We ran hybrid DFT (HSE06) on neutral V_Ni (site 1 of 3) in Ni3Au3InSn5 [No. 156] (supercell size: 36 atoms) and found that its density of states N(E) averaged over approximately E_F ± 0.4 eV is 0.356 states/eV per atom.

When neutral Cu_i in MgPt3O8 [No. 166] (supercell size: 48 atoms) is calculated with optPBE-vdW (remark: doubtful), the total spin moment per cell is 0.075 Bohr magnetons and the maximum local spin moment is 0.004 Bohr magnetons.

When TiNbMoAl [No. 99] is calculated with DFT (r2SCAN), the formation energy is -0.32 eV/atom.

When CdAlInO4 [No. 74] is calculated with hybrid DFT (HSE06), the bulk elastic modulus is 164 GPa.

When Te_S (site 2 of 4) in a sheet of TaMo3S4Se4 (substitution level 1/12) is calculated with DFT-PBEsol, the substitutional energy is 1.17 eV.

When Ag3Zn3Al2(0 1 0) [No. 12] (9.1 Å thick) is calculated with hybrid DFT (HSE06), the work function is 4.43 eV.

We ran DFT (LDA) on CsCuBr3 [No. 139] and found that its formation energy is -1.34 eV/atom.

When neutral Cs_Rb in CsRbTe3 [No. 9] (supercell size: 30 atoms) is calculated with hybrid DFT (HSE06), the computed largest energy gap near the Fermi level is 1.118 eV and the computed occupied-unoccupied gap is 1.118 eV.